Calculated properties

RbPtO6I (space group P312), (11-20) face, 7.8 Å thick
functional: vdW-DF2
valence band maximum below the vacuum level: 6.07 eV

MgZnO2, (001) surface slab, approximately 12 Å thick, {110} in cubic notation
functional: DFT-LDA
valence band maximum below the vacuum level: 6.17 eV

Sr3SeTe2 (space group Immm), (100) face, 9.1 Å thick
functional: AM05
valence band maximum below the vacuum level: 4.01 eV

KZrSe2F (space group P21/m), (010) face, 3.8 Å thick
functional: r²SCAN+SOC
valence band maximum below the vacuum level: 6.10 eV